We ran Eliashberg theory (on r2SCAN's linear response, with PBEsol's spin-orbit correction) on Hf2AsTe2 in R-3m and found that its Sommerfeld coefficient γ in r2SCAN, with any correction for spin-orbit coupling is 4.79 mJ/(mol K²), its superconducting temperature by anisotropic Eliashberg theory in r2SCAN, with any correction for spin-orbit coupling is 0.2 K, its electron-phonon coupling λ is 0.39, its superconducting temperature by isotropic Eliashberg theory is 0.2 K, its London penetration depth without defects in r2SCAN, with any correction for spin-orbit coupling is 66 nm and its coherence length without defects in r2SCAN, with any correction for spin-orbit coupling is 3406 nm.
We ran r2SCAN on the Hf3LiN4 (100) surface in I4/mmm, tetragonal and found that its surface energy is 1.38 J/m².
When CdCu2GeSe2Te2 in C2, monoclinic is calculated with r2SCAN with independent particles and HSE06's gap, where absorption reaches 1 per μm, the photon energy at which absorption reaches 1 per μm is 1.03 eV.
When the (001) surface of CdZn3Se4 in I-42m is calculated with r2SCAN+rVV10, the surface energy is 0.66 J/m².